First-principles data

CoRuS4 (P21/c)
functional: HSE06
calculated bandgap energy: 0.00 eV

CaCuMgF6 (P-31c)
functional: HSE06
maximum absolute local magnetic moment on Cu (atomic-sphere integration): 0.84 μ_B

In3SiF7 (Cm)
functional: r²SCAN+rVV10
electron effective mass along [010]: 0.63 m_e
electron effective mass me* along the a direction: 0.68 m_e
out-of-plane (⊥ ab) electron effective mass m*: 2.1 m_e

SrCaMgSbP (Cmc21)
functional: r²SCAN+rVV10
stiffness matrix element C44: 18.3 GPa
stiffness matrix element C55: 39.8 GPa
stiffness matrix element C66: 26.6 GPa

Sr2Ag3InSb4 (P-4m2)
functional: r²SCAN+rVV10
unscreened free-electron (Drude) plasma energy: 4.62 eV
unscreened plasma energy (minimum over polarisation directions): 0.49 eV
energy of the lowest plasmon mode: 11.78 eV
solar absorptance of an opaque sample: 48 %
visible light transmittance of a 10 nm film: 27 %
bandwidth of hyperbolic dispersion: 0.97 eV

ZrIrPdAl (F-43m)
functional: r2SCAN
ε2 at 3 eV excluding the intraband (Drude) term: 12
ε2 at 5 eV excluding the intraband (Drude) term: 15

Ba3ZnIrO6 (C2/c)
functional: r2SCAN
me* at 12° from the (100) plane normal: 3.8 m_e
me* (12° from [001]): 9.9 m_e
electron effective mass along [010]: 15 m_e

Mn3Ni12Si (P4/mmm)
functional: r2SCAN
stiffness matrix element C11: 277 GPa
stiffness matrix element C12: 154 GPa
stiffness matrix element C13: 161 GPa
stiffness matrix element C33: 271 GPa
stiffness matrix element C44: 145 GPa
stiffness matrix element C66: 143 GPa

Ba2ZnPtO6 (Fm-3m)
functional: r2SCAN
nearest-neighbour Pt–O distance: 1.96 Å
nearest-neighbour Zn–O distance: 2.09 Å
nearest-neighbour Ba–O distance: 2.86 Å

Ba2As2TeO9 (P-1)
functional: r2SCAN
stiffness matrix element C24: 6.3 GPa
stiffness matrix element C25: 0.4 GPa
stiffness matrix element C26: 2.6 GPa
stiffness matrix element C34: -13.9 GPa
stiffness matrix element C35: 5.2 GPa
stiffness matrix element C36: -3.9 GPa

KCoNp2S4 (Cmcm)
functional: r2SCAN
largest sphere-integrated spin magnetic moment: 3.58 μ_B

Ba2Ni2Ga (R-3m)
functional: r²SCAN+rVV10
ρ × λ (worst axis): 42.1 ×10⁻¹⁶ Ω m²
spin polarization of the current: 7 %

Tl2BaSe2 (R-3m)
functional: r²SCAN+rVV10
me* (∥ ab): 0.39 m_e
effective electron mass in the c direction: 0.83 m_e

La2FeN3 (C2/c)
functional: r2SCAN
5d-projected electron count per La site in the occupied bands: 1.4
normalized first moment of the occupied La 5d projected density of states about the VBM: -2.48 eV
4f-projected electron count per La site in the occupied bands: 0.2
normalized first moment of the occupied La 4f projected density of states about the VBM: -1.59 eV
3d-projected electron count per Fe site in the occupied bands: 6.1
normalized first moment of the occupied Fe 3d projected density of states about the VBM: -3.43 eV

Y3RuRh2 (P4/mmm)
functional: r2SCAN
nearest-neighbour Y–Ru distance: 2.93 Å
nearest-neighbour Y–Rh distance: 2.94 Å

MgAg2Ga (Fm-3m)
functional: r2SCAN
bulk elastic modulus: 84 GPa

Mn6Rh5Pt (Immm)
functional: r2SCAN
atomic volume: 14.2 Å^3/atom

half-Heusler HoPdBi
functional: r2SCAN
Pugh's ductility index (B/G): 2.09
compressional wave velocity: 3.68 km/s
sound velocity vT (shear mode): 1.99 km/s
vm: 2.22 km/s
Debye characteristic temperature: 228 K
minimum lattice thermal conductivity: 0.50 W/m·K

Sr2Al2SiO7 (P21)
functional: r2SCAN
stiffness matrix element C11: 162 GPa
stiffness matrix element C12: 61.7 GPa
stiffness matrix element C13: 60.7 GPa
stiffness matrix element C22: 200 GPa
stiffness matrix element C23: 77.0 GPa
stiffness matrix element C33: 198 GPa

ScW3B4 (Pmm2)
functional: r2SCAN
stiffness matrix element C11: 574 GPa
stiffness matrix element C12: 181 GPa
stiffness matrix element C13: 146 GPa
stiffness matrix element C22: 520 GPa
stiffness matrix element C23: 160 GPa
stiffness matrix element C33: 439 GPa

Mg2PdZnGa (P21/m)
functional: r2SCAN
ε2 at 0.5 eV excluding the intraband (Drude) term: 91
ε2 at 0.75 eV excluding the intraband (Drude) term: 71
ε2 at 1 eV excluding the intraband (Drude) term: 55
ε2 at 1.25 eV excluding the intraband (Drude) term: 39
ε2 at 1.5 eV excluding the intraband (Drude) term: 24
ε2 at 2 eV excluding the intraband (Drude) term: 15

MnSn5Se6 (C2/m)
functional: r²SCAN+rVV10 shifted to the HSE06 gap
zero-frequency electronic refractive index: 4.87
optical dielectric constant: 23.8
real part of the complex refractive index at 589 nm: 5.54
long-wavelength Δn: 0.137
birefringence value (Δn) at λ = 589 nm: 0.283
energy at which direct absorption first reaches 1 per micrometre: 0.67 eV

Nb12GaSn3 (Pmmm)
functional: r2SCAN
CIELAB lightness L*: 80
colour parameter a*: 2
b*: 1
CIE 1976 a,b chroma: 2

LaYIr2Al (Imm2)
functional: r2SCAN
5d-projected electron count per La site in the occupied bands: 2.3
normalized first moment of the occupied La 5d projected density of states about EF: -2.82 eV
4f-projected electron count per La site in the occupied bands: 0.2
normalized first moment of the occupied La 4f projected density of states about EF: -2.11 eV
4d-projected electron count per Y site in the occupied bands: 1.9
normalized first moment of the occupied Y 4d projected density of states about EF: -2.70 eV

Y2Ag3Zn (Fmmm)
functional: r2SCAN
Y 4d PDOS at EF (states/eV/Y atom): 1.26
Ag 4d PDOS at EF (states/eV/Ag atom): 0.044
Zn 3d PDOS at EF (states/eV/Zn atom): 0.008

Rb3Sn2I5Cl2 (I4/mmm)
functional: r²SCAN+rVV10
distance to the convex hull: 98 meV per atom
E_coh per atom: 2.85 eV/atom
mass density: 3.67 g/cm3
formation energy per atom including spin-orbit coupling: -1.228 eV/atom

Na4Ca2SiP4 (Cc)
functional: r2SCAN
me* (⊥ bc): 0.30 m_e
electron effective mass along [010]: 0.33 m_e
effective electron mass in the c direction: 0.70 m_e

bischofite (MgCl2·6H2O)
functional: r²SCAN+rVV10
band gap pressure coefficient: 118 meV/GPa
calculated hydrostatic deformation potential of the gap (dE_g/dlnV): -2.86 eV
calculated hydrostatic deformation potential of the lowest direct gap (dE/d ln V): -2.81 eV
hydrostatic bulk modulus: 24.2 GPa

YAsSe (I4/mmm)
functional: r2SCAN
mean atoms-in-molecules (AIM) basin volume for Y: 14.7 Å^3
mean atoms-in-molecules (AIM) basin volume for As: 23.7 Å^3
mean atoms-in-molecules (AIM) basin volume for Se: 28.6 Å^3

BiCl (C2/m)
functional: r²SCAN+rVV10 shifted to the HSE06 gap
calculated absorption threshold measured from the band-gap energy: 0.10 eV
energy at which direct absorption first reaches 10 per micrometre: 2.04 eV
ideal solar conversion efficiency of a 0.5 micron thick PV cell without phonon-assisted absorption: 28.3 %

Zr4InC2Sb (P-6m2)
functional: r2SCAN
Zr 4d PDOS at EF (states/eV/Zr atom): 0.45
In 5s PDOS at EF (states/eV/In atom): 0.025
In 5p PDOS at EF (states/eV/In atom): 0.14
C 2p PDOS at EF (states/eV/C atom): 0.061
Sb 5s PDOS at EF (states/eV/Sb atom): 0.017
Sb 5p PDOS at EF (states/eV/Sb atom): 0.54

Hf3Cu4Ga4 (Immm)
functional: r2SCAN
Re(ε) at 633 nm: 2.2
dielectric loss factor ε″ at 633 nm wavelength: 20